GGA-PBEsol predicts that the (0001) surface of ScFe6Ge4 [R-3m] (6.5 Å film) (remark: not the ground state) has a net spin moment of 1.08 μB per atom.

HSE12 gives a (100)-oriented surface of KLi2SbSe4 [#121] (10.5 Å thick) an ionization potential (IP) of 6.64 eV.

PET-OMAD-S (machine-learned potential) gives Zr3TiRh4 [#123] a G_VRH of 35.78 GPa, a Young's modulus (Voigt–Reuss–Hill average) of 100.3 GPa, a second-order elastic constant C11 of 202.0 GPa, a second-order elastic constant C12 of 140.2 GPa, a second-order elastic constant C13 of 157.7 GPa and a second-order elastic constant C33 of 220.5 GPa.

r2SCAN meta-GGA predicts that NbCo [#11] has a unit-cell parameter a of 3.039 Å, a b of 3.922 Å, a lattice constant c of 4.993 Å, a mass per unit volume of 8.893 g/cm3, an average nearest-neighbour interatomic distance of 2.530 Å and an average distance between Nb and its 7 nearest neighbours of 2.574 Å.

HSE06 hybrid DFT gives CsK3NiO4 [#8] an average distance between Cs and its 4 nearest neighbours of 2.867 Å and an average distance between K and its 4 nearest neighbours of 2.745 Å.

DFT-LDA predicts that a (010)-oriented surface of InAl3P2As2 [#8] (4.0 Å thick) has an electron affinity of 3.85 eV.

GGA-PBEsol gives a neutral germanium vacancy defect (site 2 of 2) in YGe2TaO8 [#119] (36-atom cell, chemical potentials of the pure elements) (remark: doubtful: two programs disagree under PBEsol) a formation energy of 7.09 eV.

r2SCAN meta-GGA predicts that a (010)-oriented surface of InGaS2 [#15] (11.9 Å thick) has a calculated band gap of 0.57 eV.

AM05 gives a neutral antimony vacancy defect (site 2 of 2) in In2Al5As5Sb2 [#8] (42-atom cell, chemical potentials of the pure elements) (remark: doubtful: it includes the strain energy of another functional's geometry) a formation energy of 2.95 eV.

TPSSh gives NiTiO3 [#161] (remark: not the ground state) a calculated largest gap near EF of 2.718 eV, a calculated energy of the lowest unoccupied state relative to the highest occupied state of 2.718 eV and a maximum atom-resolved spin moment of 1.638 μ_B. In the lab, NiTiO3 (R-3) shows an ordered moment of 2.3 μB (for Ni, neutron diffraction).

r2SCAN meta-GGA predicts that a neutral native bismuth interstitial in BaLaFeBiO6 [#8] (30-atom cell, chemical potentials of the pure elements) has a formation energy of 5.73 eV.

rev-vdW-DF2 predicts that WRh2 [I41/amd] (remark: doubtful: it includes the strain energy of another functional's geometry) has a formation energy from the elements of -0.18 eV atom⁻¹.

r2SCAN+SOC gives the (001) surface of Nb2W [I4/mmm] (4.9 Å film) an E_surf of 2.58 J/m2.

rev-vdW-DF2 gives La4SiGeBr4 [#10] a mass per unit volume of 4.898 g/cm3, an average nearest-neighbour interatomic distance of 3.065 Å, a unit-cell parameter a of 7.583 Å, a b of 4.389 Å, a lattice constant c of 10.26 Å and an angle between the a and c axes of the conventional cell of 104.2 °.

GGA-PBEsol predicts that BaSrCl4 [#166] (remark: without LO-TO splitting) has a maximum zone-center phonon frequency (no LO-TO splitting) of 176 cm⁻¹.

SevenNet-l3i5 (machine-learned potential) predicts that gallium on the indium site (14-fold site) in Ca4MgIn3 [#166] (substitution level 1/12) has a ΔE_sub of 0.17 eV.